Calculated properties

DFT-r2SCAN gives Ag5Au2 (space group I4/mmm) (+1% (100) biaxial strain) (remark: doubtful: the k-mesh, or the interpolation on it, may be too coarse) a D(E) averaged from about 0.2 eV below to about 0.2 eV above E_F of 0.228 states/eV per atom.
r2SCAN+rVV10 gives Ni2Se3 (space group R-3m) a D(E) averaged from about 0.2 eV below to about 0.2 eV above E_F of 0.419 states/eV per atom.
DFT (LDA) gives Sr2P2O5 (space group Immm) (in the unit cell of Sr2B2O5) a D(E) averaged from about 0.2 eV below to about 0.2 eV above E_F of 0.327 states/eV per atom.
vdW-DF3-opt2 predicts that W3N (space group P6322) has a D(E) averaged from about 0.2 eV below to about 0.2 eV above E_F of 0.543 states/eV per atom.
DFT-r2SCAN gives A15 Ta3Au (space group Pm-3n) (uniaxial strain ε = -1.2% along [110]) a D(E) averaged from about 0.2 eV below to about 0.2 eV above E_F of 1.370 states/eV per atom, a strain energy E_s of 1.098 meV per atom and an axial stress under uniaxial loading (tensile positive) of -1.817 GPa.
rMGGAC gives Fe2In (space group P-3m1) a D(E) averaged from about 0.2 eV below to about 0.2 eV above E_F of 0.362 states/eV per atom, an avg. Fermi velocity v_F of 6.307 10⁵ m/s, an electron spin polarization in an energy window around E_F of -14.05 % and a max. atomic spin moment m_s of 2.778 μ_B.
HISS gives Ni4AgSn2Sb (space group I4/mmm) (in the unit cell of Ni4InSn2Sb) (remark: doubtful: the k-mesh, or the interpolation on it, may be too coarse) a D(E) averaged from about 0.2 eV below to about 0.2 eV above E_F of 0.363 states/eV per atom.
OFR2 predicts that TiAgAl3 (space group P3m1) has a D(E) averaged from about 0.2 eV below to about 0.2 eV above E_F of 0.617 states/eV per atom.
DFT-PBEsol gives Sr3Al (space group P4/mmm) a D(E) averaged from about 0.2 eV below to about 0.2 eV above E_F of 1.010 states/eV per atom, an avg. Fermi velocity v_F of 2.964 10⁵ m/s, a G_H of 11.49 GPa, an E_VRH of 28.54 GPa, a C11 of 34.42 GPa and a C12 of 8.88 GPa.
DFT-r2SCAN gives MoZn (space group I4/mmm) (ε_biax = +2% in the (100) plane, all other strains zero) a D(E) averaged from about 0.2 eV below to about 0.2 eV above E_F of 0.348 states/eV per atom, a strain energy E_s of 14.22 meV per atom and a ⟨σ_∥⟩ (tension positive) of 7.265 GPa.
optPBE-vdW gives Mg2Nb2Sc (space group I4/mmm) (remark: doubtful) a D(E) averaged from about 0.2 eV below to about 0.2 eV above E_F of 0.875 states/eV per atom.
r2SCAN+rVV10 gives TiAg5 (space group Cmmm) a D(E) averaged from about 0.2 eV below to about 0.2 eV above E_F of 0.513 states/eV per atom, an electron spin polarization in an energy window around E_F of 18.87 % and a max. atomic spin moment m_s of 1.280 μ_B.